Calculated properties

TiSi(110) on top of HfB12(110); r²SCAN+rVV10; interfacial work of separation 3.67 J m-2; shortest nearest-neighbour distance across the interface 2.10 Å; Φ(film) − Φ(substrate) -0.853 eV
Ag(111) on top of Th3N4(0001); r²SCAN+rVV10 (remark: this method failed a lab check: work of separation); interfacial work of separation 1.03 J m-2
CaTe(100) with an AlInN2(010) [wurtzite (10-10)] overlayer; r²SCAN+rVV10 with HSE06 band edges; valence band offset E_v(film) − E_v(substrate) -0.692 eV; conduction band offset E_c(film) − E_c(substrate) -0.201 eV
MoP(0001) on top of CuGaTe2(110); r²SCAN+rVV10; shortest nearest-neighbour distance across the interface 2.56 Å; interface dipole (ID) -0.639 eV
ScGe2(001) on top of Pd4Se(100), fit 3; r²SCAN+rVV10; interfacial work of separation 3.58 J m-2; shortest nearest-neighbour distance across the interface 2.34 Å; Φ(film) − Φ(substrate) -0.703 eV
Fm-3m Ag(100) on Pnma LaYO3(100); r²SCAN+rVV10 with HSE06 band edges (remark: this method failed a lab check: a barrier's change between two metals on one substrate); n-type SBH 2.99 eV; p-type SBH 3.36 eV
PtGe2(110) on top of BeS(110); r²SCAN+rVV10 with HSE06 band edges (remark: this method failed a lab check: a barrier's change between two metals on one substrate); n-type SBH 1.82 eV; p-type SBH 2.26 eV
CdTe(110) on top of CuNbO3(110), fit 2; r²SCAN+rVV10; interfacial work of separation 0.542 J m-2; shortest nearest-neighbour distance across the interface 2.23 Å; interface dipole (ID) -0.669 eV
CdPSe3/ZrS2 bilayer; r²SCAN+rVV10; binding energy between the layers 13.3 meV Å⁻²; d_int 3.38 Å; interfacial dipole shift -0.124 eV
Tc3Ir on amorphous HfO2; r²SCAN with HSE06 band edges (remark: a learned potential made the glass; doubtful); p-type SBH 3.71 eV
BL HfTe3; r²SCAN+rVV10 (remark: this method failed a lab check: work of separation); work of adhesion 0.381 J m-2
I4/mcm CoSn2(101) on Fd-3m MgRh2O4(110); r²SCAN+rVV10; shortest nearest-neighbour distance across the interface 1.94 Å; interface dipole (ID) -0.206 eV